Relaxed structures from a DFT study of these cases:
- the reaction NH2(surface) + HCl(g) → Cl(surface) + NH3(g) on a rearranged form of amorphous Si3N4 with NH2 and NH, after replacing 0.9 NH2 per nm² by Cl
- the reaction NH2(surface) + 1/2 Cl2(g) → Cl(surface) + 1/2 N2(g) + H2(g) on a rearranged form of amorphous Si3N4 with NH2 and NH, after replacing 0.9 NH2 per nm² by Cl
- the reaction NH2(surface) + HCl(g) → Cl(surface) + NH3(g) on a rearranged form of amorphous Si3N4 with NH2 and NH, after replacing 1.7 NH2 per nm² by Cl
- the reaction NH2(surface) + 1/2 Cl2(g) → Cl(surface) + 1/2 N2(g) + H2(g) on a rearranged form of amorphous Si3N4 with NH2 and NH, after replacing 1.7 NH2 per nm² by Cl
- the reaction NH2(surface) + HCl(g) → Cl(surface) + NH3(g) on a rearranged form of amorphous Si3N4 with NH2 and NH, after replacing 2.6 NH2 per nm² by Cl
- the reaction NH2(surface) + 1/2 Cl2(g) → Cl(surface) + 1/2 N2(g) + H2(g) on a rearranged form of amorphous Si3N4 with NH2 and NH, after replacing 2.6 NH2 per nm² by Cl
- the reaction NH2(surface) + HCl(g) → Cl(surface) + NH3(g) on a rearranged form of amorphous Si3N4 with NH2 and NH, after replacing 3.4 NH2 per nm² by Cl
- the reaction NH2(surface) + 1/2 Cl2(g) → Cl(surface) + 1/2 N2(g) + H2(g) on a rearranged form of amorphous Si3N4 with NH2 and NH, after replacing 3.4 NH2 per nm² by Cl

They can include metastable forms and reference structures, such as a clean host or a free molecule. Learned potentials proposed many of the starting structures, and made any amorphous part.

The surface at one coverage (ClH26N45Si31), relaxed in r2SCAN+rVV10 with the first 39 atoms held:
103
Lattice="10.7284 0 0 0.5929 10.8538 0 0 0 29" pbc="T T F"
H 2.188 4.547 2
H 5.754 2.33 2.18
H 10.494 4.261 2.169
H 3.997 7.335 2.398
H 6.981 8.052 2.417
H 3.483 2.948 2.589
H 6.258 10.457 2.727
H 5.228 4.859 2.786
Si 1.007 4.577 2.898
H 1.956 8.568 3.009
H 10.335 1.802 3.179
N 3.734 6.919 3.282
Si 5.192 1.868 3.478
N 3.711 2.662 3.536
N 8.811 6.255 3.483
H 2.967 10.382 3.474
N 5.474 0.144 3.553
H 8.732 0.884 3.605
H 11.187 8.916 3.608
N 0.959 6.191 3.706
Si 7.428 7.49 3.714
N 8.138 0.096 3.828
Si 4.791 5.75 3.882
Si 2.231 7.385 3.867
N 10.335 8.554 4.019
N 1.193 3.546 4.276
Si 10.277 6.88 4.401
N 3.258 10.443 4.433
Si 10.619 2.415 4.501
N 6.178 6.616 4.522
Si 6.697 0.455 4.707
N 6.376 2.136 4.84
Si 2.889 3.427 4.774
Si 9.291 9.658 4.783
Si 8.696 4.95 4.914
N 7.897 8.588 4.904
N 9.094 3.269 4.985
N 3.942 4.813 5.137
N 2.371 7.853 5.543
Si 2.211 0.777 5.619
N 0.489 1.092 5.572
Si 3.506 9.25 5.627
Si 7.537 2.982 5.803
N 9.794 5.953 5.792
N 7.292 4.705 5.942
N 3.03 2.253 6.008
N 5.032 8.656 6.019
Si 6.707 8.969 6.101
Si 6.473 6.211 6.228
N 7.026 10.668 6.312
N 9.605 10.416 6.392
Si 3.983 5.053 6.841
N 3.309 10.511 6.811
Si 10.531 0.14 6.941
Si 1.984 7.029 7.097
N 7.106 7.629 7.147
N 8.065 2.094 7.213
Si 7.759 0.342 7.302
N 2.352 5.298 7.303
N 5.065 6.266 7.254
Si 9.996 5.69 7.461
H 5.303 1.015 7.647
Si 3.601 2.423 7.645
N 4.665 3.712 7.6
Si 4.726 7.93 7.623
N 0.943 9.578 7.722
N 10.534 4.057 7.822
N 0.398 6.95 7.756
N 3.062 7.956 8.126
Si 9.473 2.659 8.206
N 4.537 1.17 8.307
N 10.515 1.264 8.293
Si 4.186 10.633 8.301
H 5.202 3.904 8.434
Si 1.447 4.223 8.357
N 8.629 5.875 8.496
N 2.193 2.683 8.62
Si 7.934 7.407 8.636
Si 10.747 8.401 8.568
N 5.135 9.25 8.677
N 9.146 8.602 8.807
H 6.094 9.527 8.824
Si 2.153 9.272 8.919
N 7.356 0.031 8.971
H 8.482 5.089 9.133
H 6.774 0.776 9.344
Si 1.242 1.372 9.291
N 2.85 10.782 9.384
N 8.734 3.145 9.686
H 7.962 2.576 10.005
N 1.012 8.593 9.987
Si 8.256 9.498 9.956
N 7.22 8.086 10.066
Cl 1.441 5.098 10.271
H 9.4 3.262 10.444
H 6.272 8.034 10.398
H 1.215 7.805 10.584
N 0.707 1.874 10.843
H 0.303 1.141 11.412
H 1.387 2.383 11.392
N 8.674 10.058 11.491
H 8.635 0.039 11.595
H 8.806 9.416 12.254

The surface at one coverage (Cl2H24N44Si31), relaxed in r2SCAN+rVV10 with the first 39 atoms held:
101
Lattice="10.7284 0 0 0.5929 10.8538 0 0 0 29" pbc="T T F"
H 2.188 4.547 2
H 5.754 2.33 2.18
H 10.494 4.261 2.169
H 3.997 7.335 2.398
H 6.981 8.052 2.417
H 3.483 2.948 2.589
H 6.258 10.457 2.727
H 5.228 4.859 2.786
Si 1.007 4.577 2.898
H 1.956 8.568 3.009
H 10.335 1.802 3.179
N 3.734 6.919 3.282
Si 5.192 1.868 3.478
N 3.711 2.662 3.536
N 8.811 6.255 3.483
H 2.967 10.382 3.474
N 5.474 0.144 3.553
H 8.732 0.884 3.605
H 11.187 8.916 3.608
N 0.959 6.191 3.706
Si 7.428 7.49 3.714
N 8.138 0.096 3.828
Si 4.791 5.75 3.882
Si 2.231 7.385 3.867
N 10.335 8.554 4.019
N 1.193 3.546 4.276
Si 10.277 6.88 4.401
N 3.258 10.443 4.433
Si 10.619 2.415 4.501
N 6.178 6.616 4.522
Si 6.697 0.455 4.707
N 6.376 2.136 4.84
Si 2.889 3.427 4.774
Si 9.291 9.658 4.783
Si 8.696 4.95 4.914
N 7.897 8.588 4.904
N 9.094 3.269 4.985
N 3.942 4.813 5.137
N 2.371 7.853 5.543
Si 2.221 0.778 5.622
N 0.496 1.099 5.577
Si 3.507 9.252 5.63
Si 7.532 2.988 5.792
N 9.783 5.959 5.793
N 7.292 4.706 5.941
N 3.038 2.254 6.007
N 5.033 8.653 6.016
Si 6.705 8.973 6.101
Si 6.465 6.21 6.228
N 7.035 10.667 6.314
N 9.614 10.428 6.382
Si 3.98 5.043 6.845
N 3.322 10.515 6.815
Si 10.537 0.143 6.938
Si 1.992 7.022 7.095
N 7.094 7.627 7.149
N 8.075 2.105 7.199
Si 7.766 0.342 7.304
N 2.344 5.285 7.307
N 5.059 6.26 7.251
Si 9.988 5.707 7.456
N 4.659 3.705 7.61
Si 4.734 7.926 7.623
Si 3.589 2.418 7.656
N 0.404 6.949 7.743
N 0.958 9.589 7.722
H 5.361 1.076 7.804
N 10.504 4.065 7.82
Si 9.491 2.649 8.143
N 3.068 7.952 8.122
N 10.509 1.278 8.293
Si 4.201 10.631 8.31
N 4.516 1.184 8.357
H 5.188 3.897 8.449
Si 1.437 4.206 8.359
N 8.62 5.9 8.501
Si 10.755 8.406 8.547
N 2.159 2.66 8.604
Si 7.939 7.451 8.63
N 9.153 8.639 8.74
N 5.144 9.245 8.676
Si 2.159 9.261 8.928
H 6.094 9.507 8.891
N 7.395 0.071 8.973
Si 1.233 1.33 9.326
H 8.658 5.296 9.313
H 7.062 0.911 9.435
N 2.861 10.765 9.393
Si 8.337 9.542 9.947
Cl 8.632 3.039 10.035
N 1.011 8.563 9.969
N 7.276 8.144 10.076
Cl 1.372 5.051 10.275
H 6.352 8.075 10.471
H 1.208 7.771 10.563
N 0.71 1.563 10.927
H 10.839 2.342 11.155
N 8.9 10.086 11.436
H 9.586 10.83 11.441
H 1.415 1.438 11.639
H 9.086 9.419 12.168

The surface at one coverage (Cl3H22N43Si31), relaxed in r2SCAN+rVV10 with the first 39 atoms held:
99
Lattice="10.7284 0 0 0.5929 10.8538 0 0 0 29" pbc="T T F"
H 2.188 4.547 2
H 5.754 2.33 2.18
H 10.494 4.261 2.169
H 3.997 7.335 2.398
H 6.981 8.052 2.417
H 3.483 2.948 2.589
H 6.258 10.457 2.727
H 5.228 4.859 2.786
Si 1.007 4.577 2.898
H 1.956 8.568 3.009
H 10.335 1.802 3.179
N 3.734 6.919 3.282
Si 5.192 1.868 3.478
N 3.711 2.662 3.536
N 8.811 6.255 3.483
H 2.967 10.382 3.474
N 5.474 0.144 3.553
H 8.732 0.884 3.605
H 11.187 8.916 3.608
N 0.959 6.191 3.706
Si 7.428 7.49 3.714
N 8.138 0.096 3.828
Si 4.791 5.75 3.882
Si 2.231 7.385 3.867
N 10.335 8.554 4.019
N 1.193 3.546 4.276
Si 10.277 6.88 4.401
N 3.258 10.443 4.433
Si 10.619 2.415 4.501
N 6.178 6.616 4.522
Si 6.697 0.455 4.707
N 6.376 2.136 4.84
Si 2.889 3.427 4.774
Si 9.291 9.658 4.783
Si 8.696 4.95 4.914
N 7.897 8.588 4.904
N 9.094 3.269 4.985
N 3.942 4.813 5.137
N 2.371 7.853 5.543
Si 2.22 0.778 5.622
N 0.494 1.1 5.583
Si 3.508 9.25 5.628
Si 7.535 2.985 5.794
N 9.786 5.957 5.793
N 7.292 4.705 5.941
N 3.034 2.256 6.012
N 5.034 8.653 6.014
Si 6.706 8.972 6.101
Si 6.467 6.209 6.228
N 7.033 10.667 6.313
N 9.612 10.424 6.385
Si 3.977 5.047 6.843
N 3.324 10.514 6.811
Si 10.534 0.141 6.94
Si 1.987 7.024 7.094
N 7.096 7.627 7.149
N 8.084 2.098 7.195
N 5.059 6.261 7.25
Si 7.763 0.34 7.305
N 2.34 5.287 7.298
Si 9.986 5.705 7.459
N 4.657 3.712 7.613
Si 4.733 7.926 7.622
Si 3.594 2.423 7.656
N 0.399 6.953 7.744
N 0.956 9.585 7.715
H 5.364 1.081 7.803
N 10.505 4.064 7.833
N 3.067 7.951 8.119
Si 9.483 2.653 8.167
N 10.512 1.273 8.312
Si 4.206 10.632 8.302
N 4.516 1.186 8.354
Si 1.435 4.226 8.374
H 5.184 3.905 8.454
N 8.617 5.9 8.5
N 2.165 2.673 8.616
Si 7.936 7.449 8.633
Si 10.75 8.409 8.552
N 5.141 9.245 8.672
N 9.149 8.638 8.758
Si 2.159 9.26 8.92
H 6.088 9.499 8.905
N 7.391 0.069 8.974
Si 1.26 1.339 9.29
H 8.648 5.289 9.308
H 7.054 0.91 9.433
N 2.857 10.77 9.375
Cl 8.577 3.048 10.015
N 1.011 8.581 9.969
Si 8.316 9.54 9.955
N 7.261 8.137 10.072
Cl 1.409 5.095 10.263
H 6.341 8.059 10.474
H 1.197 7.811 10.594
Cl 0.721 1.733 11.223
H 8.837 0.042 11.519
N 8.824 10.09 11.458
H 8.978 9.448 12.218

The surface at one coverage (Cl4H20N42Si31), relaxed in r2SCAN+rVV10 with the first 39 atoms held:
97
Lattice="10.7284 0 0 0.5929 10.8538 0 0 0 29" pbc="T T F"
H 2.188 4.547 2
H 5.754 2.33 2.18
H 10.494 4.261 2.169
H 3.997 7.335 2.398
H 6.981 8.052 2.417
H 3.483 2.948 2.589
H 6.258 10.457 2.727
H 5.228 4.859 2.786
Si 1.007 4.577 2.898
H 1.956 8.568 3.009
H 10.335 1.802 3.179
N 3.734 6.919 3.282
Si 5.192 1.868 3.478
N 3.711 2.662 3.536
N 8.811 6.255 3.483
H 2.967 10.382 3.474
N 5.474 0.144 3.553
H 8.732 0.884 3.605
H 11.187 8.916 3.608
N 0.959 6.191 3.706
Si 7.428 7.49 3.714
N 8.138 0.096 3.828
Si 4.791 5.75 3.882
Si 2.231 7.385 3.867
N 10.335 8.554 4.019
N 1.193 3.546 4.276
Si 10.277 6.88 4.401
N 3.258 10.443 4.433
Si 10.619 2.415 4.501
N 6.178 6.616 4.522
Si 6.697 0.455 4.707
N 6.376 2.136 4.84
Si 2.889 3.427 4.774
Si 9.291 9.658 4.783
Si 8.696 4.95 4.914
N 7.897 8.588 4.904
N 9.094 3.269 4.985
N 3.942 4.813 5.137
N 2.371 7.853 5.543
Si 2.185 0.794 5.595
N 0.471 1.092 5.579
Si 3.488 9.244 5.628
Si 7.534 2.995 5.78
N 9.822 5.937 5.776
N 7.279 4.711 5.92
N 3.064 2.232 6.019
N 5.026 8.71 6.076
Si 6.714 8.978 6.11
Si 6.45 6.213 6.221
N 7.038 10.668 6.29
N 9.618 10.395 6.391
N 3.151 10.499 6.8
Si 3.988 5.046 6.852
Si 10.543 0.085 6.979
Si 1.998 7.047 7.143
Si 7.767 0.396 7.215
N 8.115 2.113 7.158
N 5.043 6.291 7.235
N 7.084 7.636 7.172
N 2.366 5.307 7.327
Si 10.05 5.646 7.428
N 4.677 3.701 7.634
Si 3.68 2.356 7.677
Si 4.797 7.981 7.702
N 10.588 4.016 7.786
N 0.394 6.929 7.798
N 0.817 9.518 7.867
Si 9.497 2.663 8.163
N 3.092 8.006 8.176
Si 4.016 10.591 8.247
N 10.509 1.251 8.304
N 4.497 1.051 8.38
Si 1.487 4.184 8.364
N 8.648 5.767 8.387
H 5.201 3.933 8.468
N 2.21 2.62 8.611
Si 7.863 7.222 8.649
Si 10.642 8.301 8.717
N 5.25 9.424 8.657
N 7.263 0.073 8.832
H 8.498 4.977 9.021
Si 2.064 9.205 9.033
N 9.009 8.366 9.111
Si 6.185 10.806 9.169
Si 1.235 1.334 9.292
H 8.668 9.284 9.375
N 2.766 10.723 9.417
H 7.809 0.466 9.591
N 8.699 3.126 9.615
H 7.81 2.708 9.845
N 0.963 8.485 10.09
Cl 6.52 6.929 10.192
Cl 1.448 5.034 10.267
H 9.246 3.292 10.449
H 1.146 7.753 10.758
Cl 5.539 0.204 11.205
Cl 0.643 1.783 11.202
